Q: What does r²SCAN with half a core hole give for an O atom (neighbours Zn at 2.07 Å (which has 5 O), Zn at 2.09 Å (4 O), In at 2.12 Å (6 O), In at 2.18 Å (6 O)) in amorphous In-Zn oxide (In:Zn = 1:1) (defect-free, quenched sample 4, 1 eV broadening, energy scale calibrated to ZnO's measured peak) (remark: not checked against measurements; a learned potential made the glass)?
A: The O K-edge XAS peak cross-section (1st of 3 peaks) is 1.08 Mb, the O K-edge absorption cross section at the 2nd of 3 peaks is 0.79 Mb and the maximum cross-section of the 3rd of 3 peaks in the O K-edge absorption spectrum is 0.65 Mb.

Task: estimate the hybrid DFT (HSE06) result for interstitial H in amorphous In-Zn oxide (In:Zn = 1:2) (mean over samples, Fermi level at the conduction band minimum, against ½H2) (remark: a learned potential made the glass; not checked against measurements).
Answer: E_form (q = +1, most stable site) -1.30 eV and minimum E_form over sites (q = -1, non-hydride structures omitted at q = -1) 0.88 eV

Task: estimate the LAK on r²SCAN geometries result for a hydroxyl's O at an O vacancy holding two H (charge +2) in amorphous InGaZnO₄ quenched at 270 K/ps (remark: such values missed their lab check; a learned potential made the glass; some sites include a lasting rearrangement of the glass).
Answer: site-averaged magnitude of C_Q for ¹⁷O (8 sites) 5.60 MHz, smallest magnitude of C_Q = e²qQ/h for ¹⁷O among 8 sites 4.47 MHz, maximum magnitude of the ¹⁷O quadrupolar coupling constant C_Q over 8 sites 6.37 MHz and 1σ width of the distribution of oxygen-17 quadrupolar coupling (C_Q) magnitudes over 8 sites 0.66 MHz

Task: estimate the DFT (r2SCAN) result for the B-B pair (B_C–B_Si) in 3C-carborundum in F-43m (charge-state-specific ground-state geometry) (remark: not checked against measurements).
Answer: relaxation volume of the defect with charge +1, electron chemical potential at the VBM -0.4 Å3, relaxation volume in charge state +1 with the Fermi level at the conduction band minimum -0.9 Å3, minimum dE_f/dε over defect orientations for biaxial tensile strain in the (001) plane, q = +1, EF at the VBM -19 meV/%, maximum dE_f/dε over defect orientations for biaxial tensile strain in the (001) plane, q = +1, EF at the VBM 22 meV/%, rate of change of the formation energy with uniaxial-stress tensile strain along [110], q = +1, Fermi energy at the valence band edge, lowest value over orientations -32 meV/% and formation energy change per unit tensile strain under [110] uniaxial stress, highest value over orientations, q = +1, EF at the valence band maximum 29 meV/%